{"formula": "bare Ru(0001) slab", "case": "reaction HfCl4 → HfCl3* + Cl* at a full inhibitor layer of N,N-dimethylaniline (bound by PhNMe2 → C8H10N* + ½ H2; 1.9 per nm²), less one molecule per cell,, 1.57 nm² cell, gas at 10 Pa", "xc": "transition-state theory on rev-vdW-DF2//r²SCAN+rVV10", "remark": "not checked against measurements; from a constrained structure, not a true saddle; with estimated vibrations", "Arrhenius activation energy Ea with the adsorbed state as initial state, T = 250 °C [eV]": 0.10, "base-10 logarithm of the unimolecular rate constant from the adsorbed state in s⁻¹ at 250 °C": 12.2, "common logarithm of the rate coefficient for the reverse process (per second) at 250 °C": 12.6, "base-10 logarithm of the per-site forward rate in s⁻¹ at 250 °C, assuming no reverse reaction": 4.1}
{"formula": "unsupported (001) nanosheet comprising 4 cationic layers of m-HfO2 (P21/c)", "case": "bare", "xc": "r²SCAN+rVV10", "remark": "the same calculation in HSE06 missed its lab check; the k-mesh can miss a band edge", "bulk-referenced ionization potential (average of the two surfaces) [eV]": 7.80}